cubic SbIr₇ (Fm3̄m); r2SCAN meta-GGA; elastic constant C33: 511.6 GPa; elastic constant C44: 209.3 GPa; highest zone-centre vibration of the computed cell: 202.5 cm⁻¹; Poisson's ratio (Hill average): 0.271; longitudinal speed of sound in a polycrystal: 5.241 km/s; transverse speed of sound in a polycrystal: 2.937 km/s
rhombohedral SrCrF₆ (R3̄m); r2SCAN meta-GGA; energy of formation: -3.35 eV per atom